an optimally tuned hybrid (PBE-based) predicts that PbZrO4 in I41/a has a tuned SR EXX fraction of 19.7 % and a WF spread Ω for the orbital used to tune the hybrid of 1.49 Å².
an optimally tuned hybrid (PBE-based) gives chalcopyrite CuGaS2 in #122 a tuned SR EXX fraction of 24.9 % and a WF spread Ω for the orbital used to tune the hybrid of 3.65 Å².